DFT results

compound, system, functional, remark, result
CH3C(N)CO(ads) on Cu(111), -, rev-vdW-DF2, this method missed its lab check, "ΔE_form (ref. CH4(g), NH3(g), H2O(g), H2(g)) 5.04 eV"
unsupported (-201) thin film of β-phase (C2/m) Ga2O3 with a thickness of 6 cation layers, "indices based on a 12.2 × 3.0 × 5.8 Å unit cell, 2×1 supercell, coverage of 2 HF per 45 Å² on each side", r2SCAN+rVV10, not checked against measurements, mean bond distance from surface F to its 2 nearest-neighbor cations 2.03 Å; average Bader charge on surface F atoms bonded to 2 cations -0.77 e; mean bond distance from surface F to its 3 nearest-neighbor cations 2.09 Å; average Bader charge on surface F atoms bonded to 3 cations -0.78 e; mean bond distance from surface O to its 3 nearest-neighbor cations 1.91 Å; average Bader charge on surface O atoms bonded to 3 cations -1.29 e
C_1 on Pd(111), -, DFT (PBEsol), the same calculation in r2SCAN+rVV10 missed its lab check on barriers, minimum activation energy for surface diffusion by hopping 0.650 eV
the gas-phase dissociative electron attachment e⁻ + CH2FCHF2 → CHF2CHF + H⁻, "parent molecule: 1,1,2-trifluoroethane", ωB97M-V//ωB97X-D3(BJ), not checked against measurements, thermochemical reaction threshold ΔE(0 K) 3.50 eV
MoO(OH)Cl2_ads → MoO2Cl2_ads + H_ads on silicon-terminated Mo3Si(110), -, optB88-vdW//rev-vdW-DF2, this method puts whole depositions too far uphill, reaction energy with each species adsorbed separately 0.04 eV
"wurtzite GaN alloyed with Zn and Si at 12.5% and 12.5% of the cation sites, respectively", "zero external stress, random alloy modelled by one Ga36Zn6Si6N48 SQS", DFT (r2SCAN), not checked against measurements, electromechanical coupling coefficient k_t² 1.1 %
the gas-phase dissociative ionization e⁻ + MoO2(OH) → MoO2 + OH⁺ + 2 e⁻, -, CCSD(T)//ωB97X-D3(BJ), not checked against measurements; some of this molecule's thresholds have a large triples correction, thermochemical reaction threshold ΔE(0 K) 17.86 eV
amorphous InGaZnO_x (In/Ga/Zn molar ratio 4/2/3), nearest metal to an H on metal at interstitial H (charge -1), HSE06 ΔSCF on r2SCAN geometries, "not checked against measurements; a learned potential made the glass; without the cell's charged background, about 0.2 eV higher per unit of positive charge; some sites include a lasting rearrangement of the glass; most sites probably have a lower form", "lowest Zn 2p binding energy shift among 7 Zn sites with respect to the Zn average in the defect-free film -0.41 eV; Zn 2p core-level binding energy shift relative to the Zn average in the defect-free film (maximum over 7 sites where the atom is Zn) 0.18 eV; Zn 2p core-level binding energy shift relative to the Zn average in the defect-free film, averaged over the 4 sites bonded to 3 O and 1 H 0.06 eV; Zn 2p core-level binding energy shift relative to the Zn average in the defect-free film, averaged over the 3 sites bonded to 4 O and 1 H -0.24 eV"
bare Ir(111) surface, "I atom (bonded to Hf, and to Ir of the surface; one of 3 alike) of intact adsorbed HfI4, 0.98 nm⁻² coverage", RPBE ΔSCF on r2SCAN+rVV10 geometries, "not checked against measurements; partly dissociated, with a bond stretched by over 18%; at best metastable, as a reacted form is lower", "BE(I 3d5/2) + Φ(adsorbate-free surface) − BE(I 3d5/2, I bonded to Hf in HfI4 gas) -1.25 eV"
in-plane C_S + V_S pair in a suspended 2H-WS2 monolayer, -, r2SCAN+rVV10, such values missed their lab check, (+/0) charge transition level above the VBM -0.28 eV; (+/0) charge transition level below the CBM 2.25 eV; (+1/0) charge transition level relative to the vacuum level -6.23 eV; (0/−) charge transition level above the VBM 1.12 eV; (0/−) charge transition level below the CBM 0.86 eV; (0/-1) charge transition level relative to the vacuum level -4.84 eV
"one Cu atom on free-standing pristine monolayer 1H-MoS2, at 4% biaxial tension", relaxed adsorption geometry, r2SCAN+rVV10, this method missed its lab check, absolute out-of-plane displacement from the sheet mid-plane 2.60 Å
"Si(100)-(2×1) fully terminated by H–Si–Si–NH2 dimers, all oriented the same way along the row", "reaction N-H* + AlMe3 → N-AlMe2* + CH4 (first ligand exchange), simulation cell of area 1.18 nm²", r2SCAN+rVV10, -, TS bond length of the new H-C bond 1.44 Å; TS bond length of the new Al-N bond 1.92 Å; saddle-point distance R(N···H) of the bond broken in the reaction 1.33 Å; saddle-point distance R(Al···C) of the bond broken in the reaction 2.17 Å; lower limit on νi of the TS imaginary mode 1377 cm^-1
"AlN(10-10), with one NH2 on each top Al and one H on each top N", "band of the bend of NH bonded to Al and Si (the higher in wavenumber of 2 such; one mode per cell) at the reacting site after the step N-H* + SiMe3(NMe2) → N-SiMe3* + HNMe2, 0.9 nm² cell", r2SCAN+rVV10, the product may have lower forms, harmonic frequency 1185 cm^-1
gas-phase dissociation Hf(OMe)4(NHMe2)⁺ (in loosely held pieces) → Hf(OMe)4 + HNMe2⁺, -, ωB97M-V//ωB97X-D3(BJ), not checked against measurements; DFT may falsely share the charge between the ion's pieces, dissociation energy (T = 0 K) 1.12 eV
an isolated pair of neutral He and Y atoms, "lowest electronic state found, relative to the separate atoms", scalar-relativistic LDA, not checked against measurements, E_int at R = 0.3 Å 703.6 eV; E_int at R = 0.35 Å 508.4 eV; E_int at R = 0.4 Å 375.2 eV; E_int at R = 0.45 Å 279.7 eV; E_int at R = 0.5 Å 210.5 eV; E_int at R = 0.6 Å 123.6 eV
reaction Ta(HN(CH3)2)(N(CH3)2)3(NH)* → Ta(N(CH3)2)3(NH)* + HN(CH3)2* on N-terminated ε-TaN(10-11), -, harmonic transition-state theory on optB88-vdW//rev-vdW-DF2, the same calculation in rev-vdW-DF2 missed its lab check on barriers, "log10 of the forward rate coefficient in s⁻¹ at 200 °C 9.5; log10 of the forward rate coefficient in s⁻¹ at 300 °C 10.1; log10 of the forward rate coefficient in s⁻¹ at 400 °C 10.5; lg(k_rev/s⁻¹) at 300 °C, site-normalised, unit coverages -11.0"
"TiO2:La,Cl (rutile, 1 La_Ti + 1 Cl_O in 8 f.u.)", "minimum-energy arrangement among those tried, cell and ions relaxed to zero stress, Imm2, a ≤ b along the undistorted rutile axes", DFT (PBEsol), not checked against measurements, "a 4.904 Å; lattice parameter b 4.904 Å; length of lattice vector c 3.038 Å; volume per formula unit 36.17 Å^3; max(abs(α − 90°), abs(β − 90°), abs(γ − 90°)) 8.1 °"
antipolar orthorhombic ZrO2 (space group Pbca) in which germanium substitutes for 6.25% of the cations by filling consecutive cation layers one at a time (layers normal to b of the polar phase), "no applied stress or strain, modeled with a Zr30Ge2O64 cell", r2SCAN+rVV10, -, mean atomic charge of Ge from Bader analysis 2.50 e; mean atomic charge of Zr from Bader analysis 2.69 e; mean atomic charge of O from Bader analysis -1.34 e
sinoite (disilicon dinitride oxide), "N-site vacancy neighboring an Al atom occupying a Si lattice site, charge +1, spin 1/2, about C1 symmetry, nucleus: Si with 1 O at 1.62 Å and 3 N at 1.71 to 1.75 Å, 2.89 Å from the atom with the most spin", PBEsol on HSE06 geometries, this charge is never the stable one; not fully relaxed; the isotropic part lacks core polarization, Si-29 contact hyperfine constant -13.3 MHz; axial component b of the ²⁹Si hyperfine tensor (A∥ = a + 2b) -1.28 MHz
monocation [Co(C3H4N2)(OH)(H2O)4]⁺ in water solution, "octahedral, quartet, ligand bound by 1 ring N, protonated at ring N; ligand, in any protonation state: imidazole", B3LYP-D4/C-PCM with no outer waters, -, largest harmonic vibrational wave number ν̃ 3835 cm^-1
the reaction Ni(tmeda)Cl2* + H* → Ni(tmeda)Cl* + HCl* on Ni/Si-terminated NiSi(111), tmeda: tetramethylethylenediamine, harmonic transition-state theory on rev-vdW-DF2, "this method missed its lab check on barriers; only an estimate, as no saddle converged; further bonds break past the saddle", "log10(kf/s⁻¹) at 200 °C, per site at unit coverages 2.7; log10(kf/s⁻¹) at 300 °C, per site at unit coverages 4.5; log10(kf/s⁻¹) at 400 °C, per site at unit coverages 5.7; lg(k_rev/s⁻¹) at 300 °C, site-normalised, unit coverages 2.2"
the reaction CHCHCHC(C)CH* → CHCHCH* + CHCC* on Ni-terminated δ-Ni2Si(100) (axes b < a < c), -, harmonic transition-state theory on optB88-vdW//rev-vdW-DF2, the same calculation in rev-vdW-DF2 missed its lab check on barriers, "log10 of the forward rate coefficient in s⁻¹ at 200 °C -2.9; log10 of the forward rate coefficient in s⁻¹ at 300 °C 0.0; log10 of the forward rate coefficient in s⁻¹ at 400 °C 2.0; lg(k_rev/s⁻¹) at 300 °C, site-normalised, unit coverages 2.9"
B1 magnesium monoxide, "Fe atom occupying a Mg lattice site, most favourable atomic arrangement for each defect charge", DFT (r2SCAN), the supercell may bias an open shell's anisotropy; not checked against measurements, "diagonal component of the isotropic elastic dipole tensor, P11 = P22 = P33 (charge state -1, EF at VBM, positive for lattice expansion) 4.9 eV"
amorphous In-Ga-Zn oxide (In:Ga:Zn = 1:1:4), "Zn atom (bonded to 4 O; to 5 O without the defect; 3.51 Å from the defect) at an O vacancy (charge +2; the missing O was bonded to 1 Ga and 3 Zn; nearest metals Zn at 1.8 Å, Zn at 2.3 Å, Zn at 2.3 Å, Ga at 2.3 Å and Ga at 3.2 Å)", HSE06 on r2SCAN geometries, such values missed their lab check; a learned potential made the glass; includes a lasting rearrangement of the glass, nuclear quadrupole coupling constant C_Q of ⁶⁷Zn -10.7 MHz